Q: What does r²SCAN give for EuIn<sub>4</sub> (C2/m)?
A: The CIE 1976 lightness is 84, the CIELAB a* is 0.00, the colour coordinate b* is -1 and the CIELAB chroma C* is 1.